According to r2SCAN+rVV10, a free-standing (001) film of 6 cation layers cut from monoclinic (P21/c) ZrO2 (2×1 cell, bare, doped with 1 Si for Zr per 54 Å² cell, dopants in the second cation layer) (remark: not checked against measurements) has a solution energy with α-cristobalite consumed and monoclinic ZrO$_{2}$ released of 0.679 eV per Si and a dopant-induced shift in the vacuum-level step ΔE$_{vac}$ (dopant side minus far side) of -0.25 eV.